DFT results

orthorhombic Nb-V-Ga-Sn compound Nb$_{3}$V$_{2}$Ga$_{4}$Sn$_{2}$ (#59) by DFT (PBE) -> magnetic moment 0.0 μB per atom
monoclinic Ni-Co-Ag compound Ni$_{5}$Co$_{2}$Ag$_{4}$ (#8) by r2SCAN meta-GGA -> magnetic moment 0.6 μB per atom